Calculated properties

AsIn$_{5}$Sb$_{4}$ (I$\bar{4}$m2) | DFT-PBE | unit cell dimension a 4.650 Å | length of lattice vector c 32.48 Å
GeMgN$_{2}$ (P3m1), $\mathrm{Sb_{Ge}}$, ε$_{biaxial}$ = -0.5%, strain plane (0001) in the ordered-cell basis, doping level 1/9 | DFT-PBE | unit cell dimension a 3.228 Å | length of lattice vector c 5.464 Å | average nearest-neighbor distance at the doped site 1.944 Å | relative variation of the volume per atom 0.776 %
HfZrTiSe6 (P3m1), Br substituting for Se (site 5 of 6), 4.17% Br | PBE+D3(BJ) | unit cell dimension a 3.643 Å | length of lattice vector c 18.04 Å | ⟨d⟩ from the doped site to its 3 NNs 2.757 Å | relative variation of the volume per atom 0.371 %
CaCH2O3Cl (C2/m), Mg substituting for Ca, 1 in 4 | DFT (r2SCAN) | unit cell dimension a 9.635 Å | cell length b 7.336 Å | length of lattice vector c 6.811 Å | ⟨d⟩ from the doped site to its 6 NNs 2.329 Å | relative variation of the volume per atom -3.322 %
LaO$_{8}$Si$_{2}$Ta (I$\bar{4}$m2), $\mathrm{In_{Si}}$ (site 2 of 2), 1 of 6 replaced | DFT-PBE | unit cell dimension a 6.846 Å | length of lattice vector c 6.634 Å | ⟨d⟩ from the doped site to its 4 NNs 2.111 Å | relative variation of the volume per atom 7.286 %
La2OS2 (Pnma) | DFT-PBEsol | unit cell dimension a 15.62 Å | cell length b 4.053 Å | length of lattice vector c 7.041 Å | volumetric mass density 5.333 g/cc | average nearest-neighbor distance 2.554 Å | minimum interatomic distance 2.346 Å
NaLi3H4 (Pm-3m), Hg substituting for Na, 1 in 8 | DFT-PBE | unit cell dimension a 4.309 Å | ⟨d⟩ from the doped site to its 6 NNs 2.214 Å | relative variation of the volume per atom 1.777 %
InO$_{7}$ScSi$_{2}$ (C2), $\mathrm{N_{O}}$ (site 3 of 4), doped with 14.3% nitrogen | DFT-PBEsol | unit cell dimension a 6.616 Å | cell length b 8.648 Å | length of lattice vector c 4.781 Å | ⟨d⟩ from the doped site to its 2 NNs 1.680 Å | relative variation of the volume per atom 1.836 %
Zr4CN3 (R-3m), S substituting for N (site 1 of 2), 8.33% S | DFT-PBE | unit cell dimension a 3.304 Å | length of lattice vector c 32.44 Å | ⟨d⟩ from the doped site to its 6 NNs 2.509 Å | relative variation of the volume per atom 2.909 %
S$_{3}$SeW$_{2}$ (Pmm2), $\mathrm{Cr_{W}}$ (site 3 of 4), 1 of 8 replaced | r²SCAN+D3(BJ) | unit cell dimension a 3.189 Å | cell length b 12.57 Å | length of lattice vector c 5.519 Å | ⟨d⟩ from the doped site to its 6 NNs 2.340 Å | relative variation of the volume per atom -1.021 %
PtSeTe (P3m1), Al substituting for Pt, 1 in 9 | r²SCAN+D3(BJ) | unit cell dimension a 3.877 Å | length of lattice vector c 5.269 Å | ⟨d⟩ from the doped site to its 6 NNs 2.620 Å | relative variation of the volume per atom 1.681 %
Mo$_{4}$S$_{2}$Se$_{5}$Te (P3m1), $\mathrm{Cl_{S}}$ (site 1 of 2), 1 of 6 replaced | r²SCAN+D3(BJ) | unit cell dimension a 3.303 Å | length of lattice vector c 25.91 Å | ⟨d⟩ from the doped site to its 3 NNs 2.535 Å | relative variation of the volume per atom 0.190 %